Computed values

Task: estimate the DFT (r2SCAN) result for tetragonal Mg4CuIn3 [P4/mmm, #123].
Answer: ΔEf -0.11 eV/atom

Task: estimate the DFT (r2SCAN) result for tetragonal Ba7Bi3O2 [I4/mmm, #139].
Answer: ΔEf -1.70 eV/atom

Task: estimate the DFT (r2SCAN) result for hexagonal Lu3TlC2 [P6_3/mmc, #194].
Answer: ΔEf -0.50 eV/atom

Q: What does DFT (r2SCAN) give for tetragonal Sc5Ir4Si10 [P4/mbm, #127]?
A: The ΔEf is -0.90 eV/atom.

Task: estimate the DFT (r2SCAN) result for orthorhombic Li3Pd13 [Amm2, #38].
Answer: ΔEf -0.18 eV/atom

Task: estimate the r2SCAN+U result for triclinic Li2CoTi4O4(AsO4)4 [P1, #1].
Answer: ΔEf -2.28 eV/atom

Task: estimate the DFT (r2SCAN) result for tetragonal PrRh2Zn4 [P4_2/mnm, #136].
Answer: ΔEf -0.51 eV/atom

Task: estimate the DFT (r2SCAN) result for monoclinic TiTa5C3 [C2/m, #12].
Answer: ΔEf -0.60 eV/atom

Q: What does DFT (r2SCAN) give for rhombohedral SrNi3 [R-3m, #166]?
A: The ΔEf is 0.05 eV/atom.

Task: estimate the r2SCAN+rVV10 result for tetragonal NaIn7Te4Se16 [I-4, #82].
Answer: ΔEf -0.45 eV/atom

Q: What does DFT (r2SCAN) give for W3Mo5 [Pmm2]?
A: The ΔEf is 0.00 eV/atom.

Task: estimate the r2SCAN+U+rVV10 result for monoclinic GaMoO4 [C2/m, #12].
Answer: ΔEf -2.04 eV/atom

Task: estimate the DFT (r2SCAN) result for orthorhombic ScSbS3 [Pnma, #62].
Answer: ΔEf -1.25 eV/atom

Q: What does DFT (r2SCAN) give for La2Pt3Sn5 [Cmc21]?
A: The ΔEf is -0.87 eV/atom.

Task: estimate the r2SCAN+rVV10 result for CsCd2Cl5 [Cmcm].
Answer: ΔEf -1.66 eV/atom

Q: What does r2SCAN+U give for monoclinic Na2Mn2Si2O7 [P2_1/c, #14]?
A: The ΔEf is -2.58 eV/atom.

Q: What does DFT (r2SCAN) give for orthorhombic MgHf23N12 [Pmm2, #25]?
A: The ΔEf is -1.29 eV/atom.

Task: estimate the hybrid DFT (HSE06) result for orthorhombic La2MgO4 [Cmce, #64].
Answer: ΔEf -3.26 eV/atom

Q: What does DFT (r2SCAN) give for orthorhombic Sc5Sn [Cmmm, #65]?
A: The ΔEf is -0.30 eV/atom.

Task: estimate the DFT-PBEsol result for La16MnPd31B32C16 [I-42m].
Answer: ΔEf -0.55 eV/atom

Task: estimate the OFR2 result for cubic V6PtGe [Pm-3, #200].
Answer: ΔEf -0.40 eV/atom

Q: What does r2SCAN+D4 give for rhombohedral zirconium nitride bromide (ZrNBr) [R-3m, #166]?
A: The ΔEf is -1.95 eV/atom.

Task: estimate the DFT (r2SCAN) result for cubic Mn3GeC [Pm-3m, #221].
Answer: ΔEf -0.10 eV/atom

Task: estimate the r2SCAN+rVV10 result for hexagonal Mg3In [P6_3/mmc, #194].
Answer: ΔEf -0.11 eV/atom